Calculated properties

Q: What does GGA-PBEsol give for a neutral vacancy on the Al sublattice (site 2 of 4) in Al4GaP2As3 [Imm2] (cell size N_atoms = 30) (remark: doubtful: the moment doesn't fit the electron count, so bands are partly filled on this k-mesh)?
A: The computed width of the largest electronic gap close to EF is 1.149 eV and the computed highest occupied to lowest unoccupied eigenvalue gap is 0.000 eV.

Task: estimate the DSH result for a neutral vacancy on the S sublattice (next to 1 Hg and 3 Zn) in Zn2HgS2Se [R3m] (cell size N_atoms = 24).
Answer: computed width of the largest electronic gap close to EF 1.493 eV and computed highest occupied to lowest unoccupied eigenvalue gap 1.493 eV

Task: estimate the HSE03+SOC result for a neutral Na-on-Ag antisite in Na4Ag2PSb [Amm2] (32-atom cell).
Answer: computed width of the largest electronic gap close to EF 0.765 eV and computed highest occupied to lowest unoccupied eigenvalue gap 0.765 eV

Task: estimate the HSE06+D3(BJ) result for a Ca-on-Te substitution (site 2 of 3) in alpha-arsenic telluride (1 out of 18).
Answer: computed width of the largest electronic gap close to EF 0.209 eV and computed highest occupied to lowest unoccupied eigenvalue gap 0.209 eV
As measured, undoped As2Te3 (C2/m) has a band gap of 1.0 eV (298 K).